DFT results

tetragonal double perovskite Sr2GaSbO6 by the study of doping limits (r2SCAN, against HSE06's band edges) -> n-type doping limit below the conduction band minimum -0.20 eV, p-type dopability limit above the valence band edge 1.52 eV
zinc-blende CdTe (F-43m) by the study of doping limits (r2SCAN+rVV10, against HSE06's band edges) -> n-type doping limit below the conduction band minimum -0.28 eV, p-type dopability limit above the valence band edge -0.25 eV, lower of the n-type and p-type doping limits -0.28 eV
Cu2CdGeTe2Se2 (Fmm2, #42) by the study of doping limits (r2SCAN+rVV10, against HSE06's band edges) -> n-type doping limit below the conduction band minimum 0.19 eV, p-type dopability limit above the valence band edge -0.15 eV, lower of the n-type and p-type doping limits -0.15 eV
Li2CdSnTe4 (I-4, #82) by the study of doping limits (r2SCAN, against HSE06's band edges) -> n-type doping limit below the conduction band minimum 0.48 eV, p-type dopability limit above the valence band edge 0.54 eV, lower of the n-type and p-type doping limits 0.48 eV
CdGa2O4 spinel by the study of doping limits (r2SCAN, against HSE06's band edges) -> n-type doping limit below the conduction band minimum -0.56 eV, p-type dopability limit above the valence band edge 2.52 eV
K2PbO3 (Cmc21, #36) by the study of doping limits (r2SCAN, against HSE06's band edges) -> n-type doping limit below the conduction band minimum -0.73 eV, p-type dopability limit above the valence band edge 1.17 eV
AlSiCN (P3m1, #156) by the study of doping limits (r2SCAN, against HSE06's band edges) -> n-type doping limit below the conduction band minimum 0.734 eV, p-type dopability limit above the valence band edge 0.70 eV
perovskite CaZrS3 (Pnma, #62) by the study of doping limits (r2SCAN, against HSE06's band edges) -> n-type doping limit below the conduction band minimum -0.24 eV, p-type dopability limit above the valence band edge 0.95 eV
spinel MgSc2Se4 by the study of doping limits (r2SCAN, against HSE06's band edges) -> n-type doping limit below the conduction band minimum -0.34 eV, p-type dopability limit above the valence band edge -0.02 eV, lower of the n-type and p-type doping limits -0.34 eV
Ruddlesden-Popper SrLa2Al2O7 by the study of doping limits (r2SCAN, against HSE06's band edges) -> n-type doping limit below the conduction band minimum 0.13 eV, p-type dopability limit above the valence band edge 1.50 eV
Cu2GeTeS2 (Imm2, #44) by the study of doping limits (r2SCAN, against HSE06's band edges) -> n-type doping limit below the conduction band minimum 0.26 eV, p-type dopability limit above the valence band edge -0.49 eV
Li6HfZr2N6 (P-31m, #162) by the study of doping limits (r2SCAN, against HSE06's band edges) -> n-type doping limit below the conduction band minimum 0.07 eV
Ca2BiScO6 (P21/c, #14) by the study of doping limits (r2SCAN, against HSE06's band edges) -> n-type doping limit below the conduction band minimum 1.04 eV, p-type dopability limit above the valence band edge 1.74 eV
Ba2TaN3 (C2/c, #15) by the study of doping limits (r2SCAN, against HSE06's band edges) -> n-type doping limit below the conduction band minimum -0.39 eV
ZnAlGeAs3 (Cm, #8) by the study of doping limits (r2SCAN+rVV10, against HSE06's band edges) -> n-type doping limit below the conduction band minimum 0.11 eV, p-type dopability limit above the valence band edge -0.10 eV
lautite (CuAsS) by the study of doping limits (r2SCAN+rVV10, against HSE06's band edges) -> n-type doping limit below the conduction band minimum -0.13 eV, p-type dopability limit above the valence band edge -1.39 eV